Computed values

In4SSeTe2 (Pm), ultrathin sheet, 2 layers; DFT (LDA); ionization energy: 5.55 eV
wurtzite MgTe(11-20) slab, 11.4 Å film; PW91; ionization energy: 5.86 eV
cubic GaS8V4(001) slab, 4.8 Å film; DFT-r2SCAN (remark: doubtful); ionization energy: 5.33 eV
Janus SSeSn (P3m1), ultrathin sheet, 3 layers; PBEsol+D3 (remark: doubtful); ionization energy: 5.71 eV